First-principles data

With GAM, we obtain for Ni<sub>4</sub>ZnAl (1 0 0) in C2/m (11.5 Å thick) an electron work function of 4.32 eV. With HSE06 hybrid DFT, we obtain for Cl substituting for F in SnFBr in P21/m (1 in 12) a computed widest band gap in the vicinity of the Fermi level of 3.457 eV and a computed HOMO-LUMO gap of 3.457 eV. With SCAN0, we obtain for InCdTiCl<sub>6</sub> in P312 (remark: doubtful) a computed widest band gap in the vicinity of the Fermi level of 3.703 eV. Measurements on LiCl (NaCl structure, Fm-3m) find a band gap of 9.4 eV. With SCAN+rVV10, we obtain for B3 lithium chloride a computed electronic band gap of 6.77 eV. Calculations on YScAu<sub>2</sub>Ge<sub>2</sub> in P3m1 with r2SCAN meta-GGA yield a DOS within ~0.2 eV of E<sub>F</sub> of 0.336 states/eV per atom. Calculations on the Se<sub>Cd</sub><sup>0</sup> defect (site 5 of 6) in ordered CdSe<sub>0.875</sub>Te<sub>0.125</sub> in Pm (32-atom simulation cell) with vdW-DF-cx yield a computed widest band gap in the vicinity of the Fermi level of 0.570 eV and a computed HOMO-LUMO gap of 0.570 eV. With r2SCAN meta-GGA, we obtain for the (110) surface of FePt2Au in P4/mmm (3.9 Å film) an electron work function of 5.18 eV. With OFR2, we obtain for V<sub>5</sub>MoMn<sub>4</sub> in P4/mmm a DOS within ~0.2 eV of E<sub>F</sub> of 0.569 states/eV per atom.